Formula  Space group  System  Theory  Remark  Result  experiment
SrZnO2 (strontium zincate)  Pnma, orthorhombic  -  HSE  -  net magnetization 0.00 μB/atom  -
Ba3HgNa2Po2Te2  P4/nmm, tetragonal  -  G₀W₀@r2SCAN (with r2SCAN's spin-orbit coupling added)  -  theoretical minimum direct band gap (G0W0+SOC) 1.75 eV; theoretical difference between the direct and fundamental band gaps (G0W0+SOC) 0.22 eV  -
Co2ZnGa  I4/mmm  -  r²SCAN  -  atomic volume 11.8 Å3/atom  -
Ba26YPO26  Fm-3m  -  r2SCAN0  -  formation enthalpy -2.71 eV atom⁻¹  -
Bi2Hf4N3  P-3m1, trigonal  -  r²SCAN  -  mass per unit volume 12.63 g/cm3; E_compound − E_competing phases 63 meV per atom; cohesive energy 6.20 eV atom⁻¹; DOS at the Fermi level 0.33 per eV per atom  -
O13Si3Sr4Zn3  P-43n, cubic  (111)-oriented surface  r²SCAN  -  surface energy per unit area 0.85 J/m^2  -
BiSbO4 (bismuth antimonate)  P-1, triclinic  -  r²SCAN  -  G 59 GPa; elastic modulus (E) 153 GPa  -
Ni(NO3)2  P3221  -  r2SCAN+U+rVV10  -  G 3 GPa; elastic modulus (E) 7 GPa  -
MgN2W  P6_3/mmc, hexagonal  -  r²SCAN  -  net magnetization 0.00 μB/atom  -
CrWSiO8  C2221  -  r2SCAN+rVV10  -  net magnetization 0.00 μB/atom  -
Bi2O3  C2/m  -  r2SCAN+D4  -  theoretical minimum vertical gap between the valence and conduction bands 2.79 eV  Bi2O3 (β, tetragonal, P-421c): band gap 2.58 eV
Ba2O6TaZn  Fm-3m, cubic  (210)-oriented surface  r²SCAN  -  work function φ 5.43 eV  -
O8Sb3Ta  Pc, monoclinic  -  r²SCAN  -  formation enthalpy -1.96 eV atom⁻¹  -
K2O8V3  P4bm, tetragonal  -  r2SCAN+U  the magnetic order is undecided  net magnetization 0.08 μB/atom  -
FeGa5Sc  P4/mmm, tetragonal  point defect H_i  r²SCAN  -  H binding energy (one added atom) -0.61 eV; effective volume of one added hydrogen atom 1.0 Å3; change in the cell's net magnetic moment due to a single hydrogen interstitial 0.47 μB  -
AuGa7Gd8O24  P-1, triclinic  (110)-oriented surface  r²SCAN  -  surface energy per unit area 1.11 J/m^2  -
Hf6N7  P-3m1, trigonal  -  r²SCAN  -  mass per unit volume 12.89 g/cm3; E_compound − E_competing phases 224 meV per atom; cohesive energy 7.19 eV atom⁻¹; DOS at the Fermi level 0.19 per eV per atom  -
GaSe2Y  R-3m, rhombohedral  -  G₀W₀@r2SCAN (with r2SCAN's spin-orbit coupling added)  -  theoretical minimum direct band gap (G0W0+SOC) 2.74 eV; theoretical difference between the direct and fundamental band gaps (G0W0+SOC) 0.97 eV  -
As8In2Th9  R-3m, rhombohedral  -  r²SCAN  -  mass per unit volume 9.31 g/cm3; E_compound − E_competing phases 46 meV per atom; cohesive energy 5.65 eV atom⁻¹; DOS at the Fermi level 0.58 per eV per atom  -
Th3MnSi5  Imma  neutral Mn vacancy  r²SCAN  -  net moment change per monovacancy (ΔM_vac) 3.69 μB  -
CaO6PtTe  P312, trigonal  -  r2SCAN+U, scaled to measurement  -  Mn²⁺ emission energy (r2SCAN+U) 2.40 eV  -
Al2O6SrTh  P4/mmm, tetragonal  -  r²SCAN  -  bulk modulus 209 GPa  -
Bi8Co7Zr8  F-43m, cubic  -  r²SCAN  -  G 64 GPa; elastic modulus (E) 162 GPa  -
B2F14NiZn2  R-3, rhombohedral  -  r2SCAN+rVV10  -  mass per unit volume 3.74 g/cm3; E_compound − E_competing phases 0 meV per atom; cohesive energy 4.34 eV atom⁻¹  -
Al2InSb3  P3m1, trigonal  -  DD-r2SCANH with spin-orbit coupling  -  DD-r²SCANH Eg(min. direct) − Eg(fundamental) 0.02 eV  -
Al11Cu12S12Te12Tl  P1, triclinic  -  B3LYP  -  formation enthalpy -0.75 eV atom⁻¹  -
Ba2GaO6Ta  P-3m1, trigonal  -  r²SCAN  -  mass per unit volume 7.61 g/cm3; E_compound − E_competing phases 15 meV per atom; cohesive energy 6.19 eV atom⁻¹  -
AlLa3Li2O12Ta2  I4_1/acd, tetragonal  -  HSE  -  theoretical E_gap 5.79 eV  -
Ge2KO7Ta  P-31c, trigonal  -  HSE  -  theoretical minimum vertical gap between the valence and conduction bands 5.94 eV  -
ThTe2 (thorium ditelluride)  Pnma, orthorhombic  -  r2SCAN+rVV10  -  G 25 GPa; elastic modulus (E) 68 GPa  -
C40 tantalum digermanide  -  -  r2SCAN+rVV10  -  net magnetization 0.00 μB/atom  -
InAs (indium(III) arsenide)  -  (331)-oriented surface  r2SCAN+rVV10  -  surface energy per unit area 0.89 J/m^2  InAs (F-43m): surface energy 0.43 J/m² (single crystal, (110) face, indentation)